Simulation summary

1. Mg$_2$Sc$_4$Te$_7$Se (R3m, rhombohedral), spin-unpolarized: r²SCAN+rVV10 density 4.68 g/cm³, cohesive energy 4.26 eV/atom
2. Ba$_2$Ni$_2$SnP (Cmc2$_1$, orthorhombic): r2SCAN density 5.79 g/cm³, energy above competing phases 70 meV/atom, cohesive energy 4.06 eV/atom, states at Fermi level 0.42 per eV per atom
3. Zr$_{11}$Sn$_2$N$_{10}$ (R$\bar{3}$m, rhombohedral): r2SCAN density 7.39 g/cm³, energy above competing phases 37 meV/atom, cohesive energy 6.80 eV/atom, states at Fermi level 0.12 per eV per atom
4. Al13AsP10S3 (P3): r²SCAN+rVV10 density 2.45 g/cm³, energy above competing phases 22 meV/atom, cohesive energy 4.37 eV/atom
5. post-perovskite CaPtO$_3$: r2SCAN density 8.23 g/cm³, cohesive energy 5.05 eV/atom
6. CsCo$_{43}$Ni$_2$ (P$\bar{3}$1m, trigonal): r2SCAN density 8.32 g/cm³, energy above competing phases 67 meV/atom, cohesive energy 4.57 eV/atom, states at Fermi level 0.69 per eV per atom
7. Mg$_2$Sc$_7$InTiTe$_{14}$Se$_2$ (R3m, rhombohedral): r²SCAN+rVV10 density 4.92 g/cm³, energy above competing phases 26 meV/atom, cohesive energy 4.24 eV/atom
8. LiSrNd$_3$TiO$_8$ (Cm, monoclinic): r2SCAN density 6.42 g/cm³, energy above competing phases 39 meV/atom